DFT results

## PbHfO3 in R3c
DFT (PBEsol) results
energy of formation: -2.57 eV/atom

## KVF6 in R-3
r2SCAN+rVV10 results
energy of formation: -3.12 eV/atom

## Y4C2SeI2 in P-3m1
r2SCAN+rVV10 results
energy of formation: -1.30 eV/atom

## Ni3Sb in P63/mmc
DFT (r2SCAN) results
energy of formation: -0.08 eV/atom
experimental value: Ni3Sb (δ, Pmmn): formation enthalpy = -75.3 kJ/mol

## BaMo2N4 in P-62c
DFT (r2SCAN) results
energy of formation: -0.71 eV/atom

## FeP4 in C2/c
DFT (PBE) results
energy of formation: -0.40 eV/atom

## Zr3O in P6322
r2SCAN+rVV10 results
energy of formation: -1.55 eV/atom

## SrMg(CO3)2 in R-3
DFT (r2SCAN) results
energy of formation: -2.33 eV/atom

## Cs2GeCl4 in Cmcm
r2SCAN+rVV10 results
energy of formation: -1.80 eV/atom

## EuCl3 in P63/m
r2SCAN+rVV10 results
energy of formation: -2.37 eV/atom
experimental value: formation enthalpy = -218.74 kcal/mol (298 K, solution calorimetry)

## MoRuZn in P4/mmm
DFT (r2SCAN) results
energy of formation: -0.02 eV/atom

## CaGa2As2 in R-3m
r2SCAN+rVV10 results
energy of formation: -0.77 eV/atom